Computed values

Compound, Space group, Case, Method, Result
Sc2Rh6P, Fm-3m, -, r2SCAN meta-GGA, energy of formation -0.86 eV/atom
HfCoGa5, "P4/mmm, No. 123", -, r2SCAN+rVV10, shear modulus 64 GPa; Young's modulus 164 GPa
SrLa4Pt4, I4/m, (110) surface, RPBE, adsorption energy of H by RPBE -0.27 eV; adsorption energy of CO by RPBE -0.624 eV; adsorption energy of H less that of CO by RPBE 0.36 eV
LaCuO3, "R-3c, No. 167", -, DFT (PBEsol), energy of formation -2.08 eV/atom
Li2HgSnTe4, "I-42m, No. 121", -, HSE06 hybrid DFT, calculated least direct gap 1.27 eV; calculated band gap with spin-orbit coupling 0.98 eV
Zn3TeSe2, Cc, -, "derived from HSE06, and from the study of doping limits (r2SCAN+rVV10, against HSE06's band edges)", span between the two doping limits 2.59 eV
K2(N3)Br, "R-3m, No. 166", -, HSE06 hybrid DFT, net moment 0.00 μB/atom
BaMg2O3, P-3m1, -, "an optimally tuned hybrid (PBE-based, with a spin-orbit correction)", "calculated excess of the least direct gap over the band gap, by the optimally tuned hybrid 0.35 eV"